Simulation summary

| Formula | Space group | Case | Functional | Remark | Result |
|---|---|---|---|---|---|
| wurtzite GaN | P63mc | N on Ga's site, net spin 1 μB at charge -1 and 2 μB at charge -2 | HSE06 + one-dimensional multiphonon theory | the spin is unsure; from an extrapolated curve; other routes probably dominate; such values missed their lab check badly, and real capture can be far faster | direct multiphonon capture cross-section at 300 K (hole capture at charge -2) 2.4e-23 cm²; direct multiphonon capture cross-section at 150 K (hole capture at charge -2) 8.3e-24 cm²; direct multiphonon capture cross-section at 450 K (hole capture at charge -2) 1.8e-22 cm²; direct multiphonon capture coefficient at 300 K (hole capture at charge -2) 2.5e-16 cm³/s; activation energy of the capture cross-section near 300 K (hole capture at charge -2) 0.09 eV |
| 4H-SiC | P6_3mc, no. 186 | interstitial carbon, net spin 0 μB at charge +2 and 1 μB at charge +1 | HSE06 + one-dimensional multiphonon theory | such values missed their lab check badly, and real capture can be far faster | direct multiphonon capture cross-section at 300 K (hole capture at charge +1) 6.5e-19 cm²; direct multiphonon capture cross-section at 150 K (hole capture at charge +1) 9.3e-20 cm²; direct multiphonon capture cross-section at 450 K (hole capture at charge +1) 1.8e-18 cm²; direct multiphonon capture coefficient at 300 K (hole capture at charge +1) 5.9e-12 cm³/s; activation energy of the capture cross-section near 300 K (hole capture at charge +1) 0.07 eV |
| monoclinic HfO2 | P21/c | Os on Hf's site, net spin 1 μB at charge -1 and 0 μB at charge -2 | HISS + one-dimensional multiphonon theory with HSE06 coupling | such values missed their lab check badly, and real capture can be far faster | direct multiphonon capture cross-section at 300 K (electron capture at charge -1) 4.5e-17 cm² |
| beta-Si3N4 | - | titanium interstitial, net spin 3 μB at charge +1 and 2 μB at charge 0 | HISS + one-dimensional multiphonon theory with HSE06 coupling | one charge is never the lowest (negative U); the carrier changes its orbital on the way; from an extrapolated curve; other routes probably dominate; such values missed their lab check badly, and real capture can be far faster | direct multiphonon capture cross-section at 300 K (electron capture at charge +1) 1.1e-17 cm² |